Simulation summary

r2SCAN predicts that Sr3Cu2Fe2O5S2 (I4/mmm, #139) (biaxial ε∥ = +2%, (001) plane) has a computed band gap of 0.00 eV.
PBEsol predicts that V4Mo3Ru2 (P-3m1, #164) (P = 8 GPa) has a computed band gap of 0.00 eV.
GW (G₀W₀@r²SCAN) predicts that Mg2Cd3SeSTe3 (C2221, #20) has a computed band gap of 2.31 eV.
As measured, unstrained V3Au (A15, Pm-3n) has a band gap of 0 eV (a metal, no gap). HSE06 predicts that A15 V3Au (Pm-3n) (+1% uniaxial strain along [110]) has a computed band gap of 0.00 eV.
rSCAN gives rock-salt TiC (Fm-3m) a computed band gap of 0.00 eV.
HSE06 gives GeIn4STe6 (P-3m1) (-2% biaxial strain in the (0001) plane) a computed band gap of 0.00 eV.
r²SCAN+D4 predicts that C6H8N2 (P21/c, #14) has a computed band gap of 2.87 eV.
HSE06+D3(BJ) gives VMoWReSe8 (Pmm2, #25) a computed band gap of 0.00 eV.
HSE06 predicts that Cr7Ge (Pm-3, #200) (under biaxial strain of +2% in the (111) plane, other dimensions fixed) has a computed band gap of 0.00 eV.
PBEsol predicts that Sr2AsBr (R-3m, #166) (lattice fixed to that of Sr2AsCl) has a computed band gap of 1.12 eV.
HISS gives scandium monotelluride (P63/mmc, #194) a computed band gap of 0.00 eV.
HSE06 gives HgMnBr6 (C2/m, #12) a computed band gap of 0.55 eV.